1. Mo2Si3C5 (Cm), neutral H interstitial, 30-atom cell: hybrid DFT (HSE06) (remark: doubtful: the average over energy may be far from the value at the Fermi level itself, and can even change the other way) electronic DOS in a window of about ±0.4 eV centered on the Fermi energy 0.203 states/eV per atom
2. Ca2Pd4Ga3Sb (P-4m2, no. 115), neutral Ga vacancy (4-fold site), 30-atom supercell, referenced to the pure elements: DFT (r2SCAN) E_form 0.70 eV